Simulation summary

With r²SCAN, we obtain for rhombohedral BaMg₁₂Au₆ [R-3m] a main component Vzz of the EFG tensor at Ba of 3.80 ×10²¹ V/m², an asymmetry parameter of the electric field gradient at Ba of 0.00, a modulus of the barium nuclear quadrupole coupling e²Qq/h of 21.7 MHz and a highest ν_NQR(Ba) of 10.9 MHz.
Calculations on Rb3Bi3ZrS8 [R-3m] with r2SCAN+rVV10 yield an electron density-of-states effective mass of 0.63 m_0, an electron effective density of states (Nc) at 300 K of 1.3e+19 cm⁻³, an energy distance from the lowest conduction band to the next of 0.43 eV, a hole effective mass of 0.98 m_0, a hole DOS mass mdh of 3.6 m_0 and an effective density of states in the valence band at 300 K of 1.7e+20 cm⁻³.
With r²SCAN, we obtain for orthorhombic Li₂Nd₂Si₃ [Cmcm] an Im ε_inter at ħω = 0.5 eV of 35, an Im ε_inter at ħω = 0.75 eV of 28, an Im ε_inter at ħω = 1 eV of 19, an Im ε_inter at ħω = 1.25 eV of 16, an Im ε_inter at ħω = 1.5 eV of 16 and an Im ε_inter at ħω = 2 eV of 23.
With r²SCAN, we obtain for cubic CaPd₄In [F-43m] an optical absorption per unit volume of a small spherical particle in water between 400 and 700 nm of 19 μm²/μm³ and an optical absorption per unit volume of a small spherical particle in water between 700 and 1350 nm of 4.0 μm²/μm³.